Calculated properties

crystal  space group  method  result
Mo2YCsO8  P2/c  r²SCAN+rVV10  calculated least direct gap 3.93 eV
TaThN3  Pnma  B3LYP  calculated least direct gap 1.93 eV; calculated band gap with spin-orbit coupling 1.85 eV; density 11.30 g/cm³; energy above competing phases -121 meV/atom